A Si atom (bonded to 3 Cl and Si, and to O of the surface) of intact adsorbed Si2Cl6 on β-Si₃N₄(0001) termination carrying 6.0 OH + 6.0 NH per nm² (0.67 nm⁻² coverage) was studied in r2SCAN+rVV10 (remark: the surface is metastable, as it has a lower form; partly dissociated, with a bond stretched by over 18%; a bond of the surface opens), where its shortest bond length Si-Cl equals 2.06 Å, its longest bond length Si-Cl equals 2.47 Å, its bond length Si-Si equals 2.36 Å, its bond length Si-O (to the surface) equals 1.65 Å and its height above the adsorbate-free surface's top heavy atom equals 1.6 Å.